DFT results

| Compound | System | Method | Remark | Initial-state Ru 3d binding-energy shift caused by the defect (one atom 3.2 Å from the defect's centre) [eV] | Initial-state Si 2p binding-energy shift caused by the defect (one atom 3.3 Å from the defect's centre) [eV] | Initial-state Si 2p binding-energy shift caused by the defect (one atom 3.5 Å from the defect's centre) [eV] | Initial-state O 1s binding-energy shift caused by the defect (one atom 3.6 Å from the defect's centre) [eV] | Initial-state Ru 3d binding-energy shift caused by the defect (one atom 3.7 Å from the defect's centre) [eV] | Initial-state O 1s binding-energy shift caused by the defect (one atom 4.0 Å from the defect's centre) [eV] |
|---|---|---|---|---|---|---|---|---|---|
| Ru(0001)/amorphous SiO2/Ru(0001) with an excess of 1.1 O atoms nm⁻² | Nb on Si's site (2.5 Å into the amorphous SiO2 from the electrode's outer plane; nearest its centre are Nb at 0.0 Å, O at 1.8 Å and O at 1.9 Å) in a stack | PBEsol on r2SCAN geometries | atoms' shifts narrowly missed their lab check; one small model of the interface | -0.02 | 0.02 | -0.03 | 0.14 | -0.02 | 0.08 |